Computed values

When BaPt3Ga2 intermetallic (space group P6/mmm) is calculated with OFR2 (remark: doubtful), the density of electronic states g(E) within roughly 0.2 eV on either side of the Fermi level is 0.272 states/eV per atom.
We ran PET-MAD-S 1.6 (machine-learned potential) on ordered RbNaSe0.5Te0.5 (space group P4mm) and found that its shear modulus (VRH average) is 10.89 GPa, its Young's modulus (Voigt–Reuss–Hill average) is 27.55 GPa, its second-order elastic constant C11 is 38.53 GPa, its second-order elastic constant C12 is 5.88 GPa, its second-order elastic constant C13 is 14.51 GPa and its second-order elastic constant C33 is 28.72 GPa.
We ran HSE on LuScZnIn (space group I4/mmm) and found that its density of electronic states g(E) within roughly 0.4 eV on either side of the Fermi level is 0.479 states/eV per atom, its shear modulus (VRH average) is 39.59 GPa, its Young's modulus (Voigt–Reuss–Hill average) is 99.85 GPa, its maximum phonon frequency at Γ (simulation cell) is 205.9 cm⁻¹, its excess enthalpy over a mechanical mixture of P4/mmm Sc2ZnIn and P4/mmm Lu2ZnIn is 9.912 meV atom⁻¹ and its isotropic Poisson ratio (VRH) is 0.261.
We ran GGA-PBEsol on Rb2CdF2Cl2 (space group I4/mmm) and found that its E_f is -2.12 eV/atom.
We ran HSE on NbRuIrCo intermetallic (space group Pmmm) (remark: without LO-TO splitting) and found that its ω_max(Γ) is 229 cm⁻¹.
We ran GGA-PBEsol on TiMnPt2 intermetallic (space group I4/mmm) and found that its E_f is -0.70 eV/atom.
We ran GFN1-xTB (tight binding) on CSi11 (space group P3m1) and found that its density of electronic states g(E) within roughly 0.4 eV on either side of the Fermi level is 0.097 states/eV per atom.
We ran GGA-PBEsol on delta-AuSn (+0.5% uniaxial strain along [0001]) and found that its density of electronic states g(E) within roughly 0.2 eV on either side of the Fermi level is 0.330 states/eV per atom, its average vF is 11.52 10⁵ m/s, its strain energy Es is 0.263 meV atom⁻¹ and its longitudinal stress in uniaxial tension (+) or compression (−) is 0.682 GPa.
When Ta5Zn intermetallic (space group P-62m) is calculated with PET-OMAD-S (machine-learned potential), the E_f is 0.21 eV/atom.
We ran rVV10 on magnesium platinum oxide (MgPt3O8) (space group R-3m) and found that its second-order elastic constant C44 is 9.75 GPa and its isotropic Poisson ratio (VRH) is 0.298.
We ran DFT-LDA on GaTaO4 (space group F-43m) and found that its mean clamped-ion dielectric constant is 2.345, its directionally averaged long-wavelength refractive index is 1.531 and its birefringence (ne − no) is 0.000.
When In4N3As (space group Pm) is calculated with GFN1-xTB (tight binding) (remark: without LO-TO splitting), the ω_max(Γ) is 425 cm⁻¹.
We ran r²SCAN+rVV10 on PbMgS2 (space group C2/m) and found that its hole eff. mass (directional harmonic avg.) is 0.341 m_0 and its maximum phonon frequency at Γ (simulation cell) is 272.8 cm⁻¹.
When ordered AlP0.5Sb0.5 (space group P3m1) is calculated with WC, the calculated E_gap is 0.25 eV.
When TaWS2Se2 (space group P3m1) (+1% biaxial strain in the (0001) plane) is calculated with rVV10 (remark: without LO-TO splitting), the ω_max(Γ) is 379 cm⁻¹.
We ran GGA-PBEsol on Cu2SiS3 (space group Cmc21) (+0.75% biaxial strain in the (010) plane) and found that its static εr is 10.9.